Simulation summary

crystal & case & theory & remark & result \\
\hline
reaction Si(CH₃)(OH)₂-NHSiH₃ + HF + H₃PO₄ (aq, Si-N cleavage, SiCN cluster model) & explicit solvation by 3 extra waters, 1 molar etchant in preassociated form, associative channel & ωB97M-V/C-PCM//B3LYP-D4 & this method missed its lab check; the change with temperature is unreliable; ωB97M-V's Si-N barriers are far below those from measured etch rates & decadic logarithm of the Eyring–Polanyi rate per bond in s⁻¹ at 80 °C with the pre-formed etchant complex at 1 mol dm⁻³ 5.9; decadic logarithm of the Eyring–Polanyi rate per bond in s⁻¹ at 160 °C with the pre-formed etchant complex at 1 mol dm⁻³ 5.1 \\
the aqueous cleavage of the Ti-O bond of Ti(OH)3-OTi(OH)3 (a cluster model of TiO2) by water (helped by NH3) & 3 further explicit waters, etchant at 1 mol/L, hydrolysis & LC-ωPBE-D3(BJ)/SMD//B3LYP-D4 & this method missed its lab check; the change with temperature is unreliable; B3LYP-D4 and ωB97M-V disagree, so the saddle may be misplaced; the metal has fewer neighbors than in many solids, so may react far more easily than its film; the metal may hold too few waters; ωB97M-V's barriers on metals are below measured ones; forms with a further bridge, which can be much lower, were left out & per-bond log10 TST rate (rate in s⁻¹) for 1 M etchant at T = 80 °C 7.0 \\
cleavage of the Si–Ge bond by aqueous OH⁻ in the Si(GeH₃)(OH)F-GeH₃ cluster model of SiGe & explicit solvation by 3 further H2O, 1 mol dm⁻³ etchant, by an associative mechanism & PBE0-D3(BJ)/SMD//B3LYP-D4 & this method missed its lab check; the change with temperature is unreliable; ωB97M-V's barriers for Ge and SiGe are far above those from measured etch rates & per-bond log10 TST rate (rate in s⁻¹) for 1 M etchant at T = 80 °C 6.3 \\
NH₄⁺-assisted cleavage by F⁻ of the Si–N bond in a Si(CH₃)₂(NH₂)-NHSiH₃ cluster representing SiCN in water & explicit solvation by 3 extra waters, 1 molar etchant in preassociated form, associative channel & r2SCAN-D4/SMD//B3LYP-D4 & this method missed its lab check; the change with temperature is unreliable; ωB97M-V's Si-N barriers are far below those from measured etch rates & decadic logarithm of the Eyring–Polanyi rate per bond in s⁻¹ at 80 °C with the pre-formed etchant complex at 1 mol dm⁻³ 2.9 \\
Si–Si scission by aqueous N(CH₃)₄⁺/OH⁻ in Si(SiH₃)₃-SiH₃ (Si cluster model) & explicit solvation by 3 extra waters, 1 molar etchant in preassociated form, associative channel & PBE0-D3(BJ)/SMD//B3LYP-D4 & this method missed its lab check; the change with temperature is unreliable & decadic logarithm of the Eyring–Polanyi rate per bond in s⁻¹ at 80 °C with the pre-formed etchant complex at 1 mol dm⁻³ 1.9 \\
oxidative attack of aqueous H₂O₂, together with HCl, on the Ge–Si bond of the SiGe model cluster GeH₃-SiH₃ & concerted oxidation pathway, 3 extra explicit waters, 1 mol L⁻¹ pre-associated etchant & r2SCAN-D4/SMD//B3LYP-D4 & this method missed its lab check; the change with temperature is unreliable; another saddle is lower in this method; ωB97M-V's barriers for Ge and SiGe are far above those from measured etch rates & decadic logarithm of the Eyring–Polanyi rate per bond in s⁻¹ at 80 °C with the pre-formed etchant complex at 1 mol dm⁻³ -4.5 \\
scission of the Si-N bond of Si(OH)₃-NHSiH₃ (a Si3N4 model cluster) by HF₂⁻ in aqueous solution & explicit solvation by 2 further H2O, 1 mol dm⁻³ etchant, by an associative mechanism & LC-ωPBE-D3(BJ)/SMD//B3LYP-D4 & this method missed its lab check; the change with temperature is unreliable; ωB97M-V's Si-N barriers are far below those from measured etch rates & per-bond log10 TST rate (rate in s⁻¹) for 1 M etchant at T = 80 °C 3.5 \\
HF- and H₃O⁺-induced rupture of the Si-O linkage in the Si(CH₂OH)(OH)₂-OSiH₃ cluster (a model of a low-k film or a silane monolayer) in aqueous solution & explicit solvation by 3 extra waters, 1 molar etchant in preassociated form, associative channel & ωB97M-V/C-PCM//B3LYP-D4 & this method missed its lab check; the change with temperature is unreliable & decadic logarithm of the Eyring–Polanyi rate per bond in s⁻¹ at 80 °C with the pre-formed etchant complex at 1 mol dm⁻³ 3.2 \\
the aqueous cleavage of the Si-O bond of Si(NH2)3-OSiH3 (a cluster model of silicon oxynitride) by F⁻ with NH4⁺ & 3 further explicit waters, etchant at 1 mol/L, its parts already together, associative path & ωB97M-V/C-PCM//B3LYP-D4 & this method missed its lab check; the change with temperature is unreliable; probably overstates the barrier, as another protonated group would leave first & decadic logarithm of the Eyring–Polanyi rate per bond in s⁻¹ at 80 °C with the pre-formed etchant complex at 1 mol dm⁻³ 1.6 \\
aqueous-phase scission of the germanium–oxygen bond in Ge(SiH₃)₃-OH (a molecular model for SiGe) by HCl & explicit solvation by 3 extra waters, 1 molar etchant in preassociated form, associative channel & r2SCAN-D4/SMD//B3LYP-D4 & this method missed its lab check; the change with temperature is unreliable & decadic logarithm of the Eyring–Polanyi rate per bond in s⁻¹ at 80 °C with the pre-formed etchant complex at 1 mol dm⁻³ 6.7 \\
aqueous OH⁻ cleavage of the Sn-O bond in Sn(OH)₃-OIn(OH)₂(H₂O), a cluster model of an oxide of In, Ga, Zn or Sn (e.g. IGZO, ITO) & hydrolysis reaction, 3 additional explicit waters, etchant concentration 1 mol/L & r2SCAN-D4/SMD//B3LYP-D4 & this method missed its lab check; the change with temperature is unreliable; the metal has fewer neighbors than in many solids, so may react far more easily than its film; the metal may hold too few waters; ωB97M-V's barriers on metals are below measured ones; forms with a further bridge, which can be much lower, were left out & per-bond log10 TST rate (rate in s⁻¹) for 1 M etchant at T = 80 °C 5.5 \\
aqueous cleavage of the Si-Si bond of Si(OH)3-SiH2PH2 (a cluster model of phosphorus-doped silicon) by water & extra explicit H2O: 3, medium: pure water, mechanism: associative & LC-ωPBE-D3(BJ)/SMD//B3LYP-D4 & this method missed its lab check; the change with temperature is unreliable & decadic logarithm of the Eyring–Polanyi rate per bond in s⁻¹ at 80 °C in neat water -4.9; decadic logarithm of the Eyring–Polanyi rate per bond in s⁻¹ at 160 °C in neat water -3.4 \\
reaction in which H₂SO₅ in water oxidizes the silicon–germanium bond of the SiGe model cluster SiH(GeH₃)(OH)-GeH₃ & 3 additional explicit water molecules, 1 M preassociated etchant, stepwise oxidation & PBE0-D3(BJ)/SMD//B3LYP-D4 & this method missed its lab check; the change with temperature is unreliable; ωB97M-V's barriers for Ge and SiGe are far above those from measured etch rates & decadic logarithm of the Eyring–Polanyi rate per bond in s⁻¹ at 80 °C with the pre-formed etchant complex at 1 mol dm⁻³ -0.1; decadic logarithm of the Eyring–Polanyi rate per bond in s⁻¹ at 130 °C with the pre-formed etchant complex at 1 mol dm⁻³ 0.4 \\
the aqueous oxidation of the Si-P bond of SiH2(OH)-PH2 (a cluster model of phosphorus-doped silicon) by H2O2 with HF & 3 further explicit waters, etchant at 1 mol/L, its parts already together, multistep oxidation & ωB97M-V/C-PCM//B3LYP-D4 & this method missed its lab check; the change with temperature is unreliable & decadic logarithm of the Eyring–Polanyi rate per bond in s⁻¹ at 80 °C with the pre-formed etchant complex at 1 mol dm⁻³ -2.3 \\
aqueous cleavage of the Si-O bond of SiF-O at a corner of the cube Si8O12, whose other corners bear H (a cluster model of SiO2) by HF & explicit solvation by 3 further H2O, 1 mol dm⁻³ etchant, by an associative mechanism & PBE0-D3(BJ)/SMD//B3LYP-D4 & this method missed its lab check; the change with temperature is unreliable & per-bond log10 TST rate (rate in s⁻¹) for 1 M etchant at T = 80 °C 1.3 \\
aqueous-phase oxidation of the Ge-Ge bond of Ge(OH)₃-GeH₃ (Ge cluster model) by H₂O₂ + F⁻ & 3 additional explicit water molecules, 1 M preassociated etchant, stepwise oxidation & r2SCAN-D4/SMD//B3LYP-D4 & this method missed its lab check; the change with temperature is unreliable; ωB97M-V's barriers for Ge and SiGe are far above those from measured etch rates & decadic logarithm of the Eyring–Polanyi rate per bond in s⁻¹ at 80 °C with the pre-formed etchant complex at 1 mol dm⁻³ 2.3 \\
hydrolytic cleavage of the titanium–oxygen bond of the TiO₂ model compound TiF₃-OTi(OH)₃ by H₃O⁺ in aqueous acid & hydrolysis reaction, 3 additional explicit waters, etchant concentration 1 mol/L & LC-ωPBE-D3(BJ)/SMD//B3LYP-D4 & this method missed its lab check; the change with temperature is unreliable; the metal has fewer neighbors than in many solids, so may react far more easily than its film; the metal may hold too few waters; ωB97M-V's barriers on metals are below measured ones; forms with a further bridge, which can be much lower, were left out & per-bond log10 TST rate (rate in s⁻¹) for 1 M etchant at T = 80 °C 6.4; per-bond log10 TST rate (rate in s⁻¹) for 1 M etchant at T = 160 °C 7.7 \\
aqueous-phase Zn–O bond scission by H₃PO₄ in the Zn(OH)(H₂O)₂–OIn(OH)₂(H₂O) cluster model of In-, Ga-, Zn- or Sn-based oxides (IGZO, ITO, etc.) & 1 M etchant, 3 more waters treated explicitly, bond from the metal to the incoming group forms first & r2SCAN-D4/SMD//B3LYP-D4 & this method missed its lab check; a lower path may exist; the metal has fewer neighbors than in many solids, so may react far more easily than its film; the metal may hold too few waters; ωB97M-V's barriers on metals are below measured ones; forms with a further bridge, which can be much lower, were left out & per-bond log10 TST rate (rate in s⁻¹) for 1 M etchant at T = 25 °C 7.6 \\
the aqueous oxidation of the Si-Si bond of SiF3-Si(GeH3)3 (a cluster model of SiGe) by HO2⁻ & 3 further explicit waters, etchant at 1 mol/L, multistep oxidation & r2SCAN-D4/SMD//B3LYP-D4 & this method missed its lab check; the change with temperature is unreliable; another path, with a much lower barrier, may be taken instead & per-bond log10 TST rate (rate in s⁻¹) for 1 M etchant at T = 80 °C 7.4 \\
Si-O bond-breaking step in wet etching of SiO₂ (modeled by the SiF₃-OSiH₃ cluster) by liquid water & extra explicit H2O: 6, medium: pure water, mechanism: associative & PBE0-D3(BJ)/SMD//B3LYP-D4 & this method missed its lab check; the change with temperature is unreliable; rough, as its top isn't a saddle & decadic logarithm of the Eyring–Polanyi rate per bond in s⁻¹ at 80 °C in neat water 7.6; decadic logarithm of the Eyring–Polanyi rate per bond in s⁻¹ at 160 °C in neat water 7.2 \\
the aqueous cleavage of the Si-O bond of Si(OSiH3)3-OH (a cluster model of SiO2) by water (helped by NH4⁺) & 3 further explicit waters, etchant at 1 mol/L, associative path & LC-ωPBE-D3(BJ)/SMD//B3LYP-D4 & this method missed its lab check; the change with temperature is unreliable & per-bond log10 TST rate (rate in s⁻¹) for 1 M etchant at T = 80 °C -2.2 \\
cleavage of SiH₂(SiH₃)-H at the Si-H bond by HF₂⁻ in the presence of NH₄⁺ in aqueous solution, as a model of silicon & explicit solvation by 3 extra waters, 1 molar etchant in preassociated form, associative channel & ωB97M-V/C-PCM//B3LYP-D4 & this method missed its lab check; the change with temperature is unreliable & decadic logarithm of the Eyring–Polanyi rate per bond in s⁻¹ at 80 °C with the pre-formed etchant complex at 1 mol dm⁻³ -0.1 \\
oxidation of the Ge–Ge bond in the germanium cluster model Ge(GeH₃)₂(OH)–GeH₃ by ClO⁻ in aqueous solution & +3 explicit H2O, 1 M etchant, 1-step oxidation & r2SCAN-D4/SMD//B3LYP-D4 & this method missed its lab check; the change with temperature is unreliable; only the oxidant's O transfer was searched, and its Cl transfer may be much faster; ωB97M-V's barriers for Ge and SiGe are far above those from measured etch rates & per-bond log10 TST rate (rate in s⁻¹) for 1 M etchant at T = 80 °C 2.2 \\
cleavage of the Si–Ge bond by aqueous HF₂⁻ in the Si(SiH₃)₂(OH)-GeH₃ cluster model of SiGe & explicit solvation by 3 further H2O, 1 mol dm⁻³ etchant, by an associative mechanism & PBE0-D3(BJ)/SMD//B3LYP-D4 & this method missed its lab check; the change with temperature is unreliable; ωB97M-V's barriers for Ge and SiGe are far above those from measured etch rates & per-bond log10 TST rate (rate in s⁻¹) for 1 M etchant at T = 80 °C 3.1 \\